Formula, Space group, System, Method, Result
trigonal scandium vanadium phosphide Sc3VP4, P3m1, -, HSE06 hybrid DFT, bulk modulus 116 GPa
hexagonal boron(III) bromide, P63/m, at 2 GPa, HSE06+D3, lowest optical phonon at the zone centre (negative if imaginary) 36.72 cm⁻¹